First-principles data

Within transition-state theory on r2SCAN+rVV10, MoCl5 adsorbed on a full inhibitor layer of butylphosphonic acid (bound by BuPO3H2 → PC4H10O3* + H*; 3.8 per nm²), less one molecule per cell, on clean C54-TiSi2(001) (1.57 nm² supercell, gas pressure 10 Pa) (remark: not checked against measurements; the adsorbed precursor is ionized, so this holds only at about one per cell; the slab has a lower form; with estimated vibrations) is found to have a base-10 logarithm of the equilibrium fractional coverage of the intact adsorbate at 400 °C, without reactions of 0.0.
Within transition-state theory on r2SCAN+rVV10, (dimethylamino)trimethylsilane adsorbed on bare a-HfO2 (1.19 nm² supercell, gas pressure 10 Pa) (remark: one patch of a glass that a learned potential made) is found to have a base-10 logarithm of the equilibrium fractional coverage of the intact adsorbate at 250 °C, without reactions of 0.0.
MoCl5 adsorbed on a full inhibitor layer of hexafluoroacetylacetone (enol) (bound by Hhfac → C5HO2F6* + ½ H2; 2.8 per nm²), less one molecule per cell, on bare TiN(100) (1.78 nm² cell, gas at 10 Pa) was studied in transition-state theory on optB88-vdW//r2SCAN+rVV10 (remark: not checked against measurements; its electronic state is in doubt; with estimated vibrations), where its base-10 logarithm of the equilibrium fractional coverage of the intact adsorbate at 400 °C, without reactions equals 0.0.
Within transition-state theory on ωB97M-V//r2SCAN+rVV10, butylsilane adsorbed on OH-terminated amorphous Al2O3 (7.2 OH nm⁻²) (1.11 nm² supercell, gas pressure 10 Pa) (remark: not checked against measurements; includes a surface proton's move; one patch of a glass that a learned potential made; the slab has a lower form) is found to have a base-10 logarithm of the equilibrium fractional coverage of the intact adsorbate at 250 °C, without reactions of -5.9.